Calculated properties

At the r²SCAN+rVV10 level, HgCdTe2 (001) [P-4m2] [zincblende (100)] on a CaO2 (001) [I4/mmm] substrate shows a W_sep of 0.335 J m-2, a minimum interfacial distance of 2.69 Å and an interfacial dipole of 0.406 eV. At the r²SCAN with HSE06 band edges level, the AlP (001)–Ti5Si3 interface (remark: this method failed a lab check: a barrier's change between two contacts on one III–V crystal; this method failed a lab check: a barrier's change between two nitrides or other such compounds on Si or Ge) shows a barrier height ΦBn of 0.550 eV and a barrier height ΦBp of 1.71 eV. At the r²SCAN+rVV10 level, ErNiSb (110) [F-43m] on a MoTe2 (0001) [P63/mmc] substrate shows a W_sep of 0.773 J m-2, a minimum interfacial distance of 2.51 Å and an interfacial dipole of -0.474 eV. According to r²SCAN+rVV10, R-3m PtCoO2(01-12) on P42/mnm TiO2(100) (remark: this method failed a lab check: work of separation) has a W_sep of 0.756 J m-2. At the r²SCAN+rVV10 with HSE06 band edges level, a bilayer with In2Se3-tet on top of MoSe2 (remark: this method failed a lab check: barrier for holes) shows a band offset VBM(MoSe2) − VBM(In2Se3-tet) of -0.127 eV. According to r²SCAN with HSE06 band edges, a MnSi gate on a-HfSiO4 (remark: a learned potential made the glass; doubtful) has a barrier height ΦBp of 4.25 eV. At the HSE06 + spin-orbit coupling level, the interface of Ga0.25Al0.75Sb with InAs, coherently strained to (110)-oriented GaSb shows a band offset CBM(InAs) − CBM(Al0.75Ga0.25Sb) of -1.42 eV, a band offset VBM(Al0.75Ga0.25Sb) − VBM(InAs) of 0.333 eV, a calculated bandgap of Ga0.25Al0.75Sb of 1.34 eV and a calculated bandgap of InAs of 0.253 eV. At the r²SCAN+rVV10 level, PdGa (100) [P213] on a ZrO2 (110) [Pca21] substrate, coincidence cell 2 shows a minimum interfacial distance of 1.91 Å and an interfacial dipole of 1.21 eV. According to r²SCAN+rVV10 with HSE06's edges, tetragonal tungsten silicide in I4/mmm, tetragonal has an electron barrier height Φe of the Schottky contact to GaN(10−10), calculated with r2SCAN+rVV10 and HSE06 band-edge positions of 0.95 eV and a p-type Schottky barrier height on GaN(10−10) (r2SCAN+rVV10 with HSE06 band edges) of 2.29 eV. At the r²SCAN+rVV10 level, YSi2 (10-11) [P6/mmm] on a Zn2V2O7 (110) [C2/m] substrate (remark: this method failed a lab check: work of separation) shows a W_sep of 1.15 J m-2. According to r²SCAN+rVV10 with HSE06 band edges, the ZnGeAs2 (110) [I-42d]/GaAs (110) [F-43m] interface has a band offset VBM(ZnGeAs2) − VBM(GaAs) of 0.0882 eV and a band offset CBM(ZnGeAs2) − CBM(GaAs) of -0.196 eV. At the r²SCAN+rVV10 level, BaPdS2 (110) [Cmcm] on a CuInSe2 (101) [I-42d] substrate shows a W_sep of 0.627 J m-2, a minimum interfacial distance of 2.21 Å and an interfacial dipole of -1.50 eV.